DFT-PBEsol gives the band of the C-C stretch of CH bonded to two C (mixed with the bend of CH bonded to two C; 2 modes per cell) at the reacting site after the step Si-H* + Ir(acac)3 → Si-Ir(acac)2* + Hacac on Si(100)-(2×1):H with one H bonded to each Si of every dimer (1.2 nm² cell) (remark: the product may have lower forms) a mean length of the stretching bonds of 1.403 Å.

HISS gives a single oxygen vacancy near the interface between (100)-oriented orthorhombic HfO2 and the amorphous SiO2 beneath it (1.8 Å into the orthorhombic HfO2 from interface 2, at a site bonded to 3 Hf, Fermi level at the VBM of orthorhombic HfO2, against O2 molecules) (remark: one site in one model; not checked against measurements) a formation energy (charge -2) of 18.84 eV.

TASK gives the H interstitial near the amorphous Al2O3/bixbyite In2O3(001) interface (2.3 Å into the bixbyite In2O3 from interface 1, bonded to 1 O at charge +1, bonded to 2 In at charge -1) (remark: one site in one model; shallow levels aren't counted) a stable charge across the gap of bixbyite In2O3 of 1 e.

DFT (r2SCAN) gives the W-N pair (W on Mo's site and interstitial N) in Mo (Im-3m, No. 229) (108-site supercell, 3.55 Å apart, sharing 2 host neighbours, N beside 6 Mo) a shortest N-Mo distance of 1.94 Å.

ωB97M-V//ωB97X-D3(BJ) predicts that the gas-phase dissociative ionization e⁻ + MgCp2(OH2) → MgCp(OH2)⁺ + Cp + 2 e⁻ (remark: not checked against measurements) has a thermochemical threshold energy at 0 K of 8.35 eV.

DD-PBE0 on HSE06 geometries gives a pair made of C at the N position and Sc at the Al position in wurtzite AlN (charge 0, spin 1/2, about C3v symmetry, nucleus: C with 3 Al at 1.94 to 1.95 Å and 1 Sc at 2.12 Å, part of the defect and with the most spin) an isotropic ¹³C hyperfine coupling a of 36.5 MHz, an axial ¹³C hyperfine coupling b (A∥ = a + 2b) of 61.3 MHz and a net spin on the atom (in its Voronoi cell) of 0.679 electrons.

r2SCAN+rVV10 gives a free-standing (001) film of 6 cation layers cut from polar orthorhombic (Pca21) Hf0.5Zr0.5O2 (polar axis c, Hf and Zr in alternate planes, 1×2 cell, with 2 × (OH⁻ added on the positive face and H⁺ added on the negative face), doped with 2 Nd for Hf and 1 O vacancy per 53 Å² cell, dopants in the outermost cation layer at the polarization's negative face) (remark: not checked against measurements) a mean change on doping in the bond vectors of cation layer 1 (counted from the polarization's positive face) of 0.01 Å, a mean change on doping in the bond vectors of cation layer 2 (counted from the polarization's positive face) of 0.01 Å, a mean change on doping in the bond vectors of cation layer 3 (counted from the polarization's positive face) of 0.03 Å, a mean change on doping in the bond vectors of cation layer 4 (counted from the polarization's positive face) of 0.14 Å, a mean change on doping in the bond vectors of cation layer 5 (counted from the polarization's positive face) of 0.26 Å and a mean change on doping in the bond vectors of cation layer 6 (counted from the polarization's positive face) of 0.71 Å.

RPBE//rev-vdW-DF2 predicts that dissociation of adsorbed H2 into 2 adsorbed H on Rh(111) precovered with 2.5 N,N'-dimethylacetamidinate per nm² (1.57 nm² cell, Me-amd: N,N'-dimethylacetamidinate) has a reverse activation barrier from the separately adsorbed products of 0.67 eV and an energy of the transition state relative to the gas-phase reactant of -0.01 eV.